Simulation summary

* Cu₂Te₄TiTl₂ in C222, orthorhombic: r²SCAN+rVV10 mean Bader basin volume (Tl) 30.9 Å³, mean Bader basin volume (Cu) 16.1 Å³, mean Bader basin volume (Ti) 11.6 Å³, mean Bader basin volume (Te) 36.9 Å³
* B₂C₅Pr₅ in P4/ncc, tetragonal: r2SCAN meta-GGA mean Bader basin volume (Pr) 20.1 Å³, mean Bader basin volume (B) 5.1 Å³, mean Bader basin volume (C) 19.6 Å³
* Pb3Po2At2 in C2/m: r²SCAN+rVV10 mean Bader basin volume (Pb) 29.2 Å³, mean Bader basin volume (Po) 45.7 Å³, mean Bader basin volume (At) 51.4 Å³
* MnSn2 in Fddd: r2SCAN meta-GGA mean Bader basin volume (Mn) 13.9 Å³, mean Bader basin volume (Sn) 24.4 Å³
* F₆K₃Li₂ in Fmmm, orthorhombic: r2SCAN meta-GGA mean Bader basin volume (K) 18.3 Å³, mean Bader basin volume (Li) 2.9 Å³, mean Bader basin volume (F) 15.8 Å³
* Y8InSn5 in I-4: r2SCAN meta-GGA mean Bader basin volume (Y) 18.4 Å³, mean Bader basin volume (In) 41.9 Å³, mean Bader basin volume (Sn) 42.8 Å³
* HLi₇N₂ in R3̄m, rhombohedral: r2SCAN meta-GGA mean Bader basin volume (Li) 3.6 Å³, mean Bader basin volume (N) 29.9 Å³, mean Bader basin volume (H) 21.4 Å³
* Cr₂PtRh₈ in C2/m, monoclinic: r2SCAN meta-GGA mean Bader basin volume (Cr) 9.8 Å³, mean Bader basin volume (Rh) 14.5 Å³, mean Bader basin volume (Pt) 16.0 Å³